Simulation summary

Cs2SnSe3 [C2/m, #12], Mössbauer signal from 119Sn nuclei by r²SCAN+rVV10 -> Sn isomer shift relative to CaSnO3 or SnO2 1.51 mm/s, quadrupole splitting (QS) at the Sn site 1.18 mm/s, principal EFG component V_zz at the Sn site -12.9 ×10²¹ V/m², electric field gradient asymmetry η at the tin nucleus 0.81
LaNiRhGaAs [P4/nmm, #129] by r2SCAN -> real permittivity ε′ at 633 nm -1.0, Im(ε) at 633 nm 16
Li15Nb16O48 [R3, #146] by r2SCAN -> incompressibility K 111 GPa
FrPaZrTe5 [Pmma] by r²SCAN+rVV10 -> ΔE_f -1.11 eV atom⁻¹